{"compound": "InGaZnO4 in the amorphous state", "system": "In atom (bonded to 5 O at 2.02 to 2.35 Å), no defects, quench #2", "method": "LAK on r2SCAN geometries", "remark": "such values missed their lab check, which had only other elements; a learned potential made the glass; the sign means little, as η is near 1", "¹¹⁵In NQCC (C_Q) [MHz]": -305}